With LAK on r²SCAN geometries, we obtain for a Ga atom (bonded to 4 O at 1.83 to 1.88 Å) in amorphous indium-gallium oxide (1:2 In:Ga) (pristine, quenched model 4) (remark: such values missed their lab check; a learned potential made the glass; the sign means little, as η is near 1) a ⁷¹Ga NMR quadrupolar coupling parameter C_Q of 11.8 MHz.